Simulation summary

With DFT-r2SCAN, we obtain for the (10-15)[1-210] symmetric tilt grain boundary in hcp Ti (remark: not checked against measurements; r2SCAN puts another bulk phase lower) a work of separation W_sep to relaxed, clean crystal surfaces of 3.38 J m-2.